RuPtCuAl6 (P4mm, #99)
functional: BLYP
electronic DOS in a window of about ±0.2 eV centered on the Fermi energy: 0.386 states/eV per atom

SnSi2C2 (R3m)
functional: r²SCAN+rVV10
V/N: 14.5 Å3/atom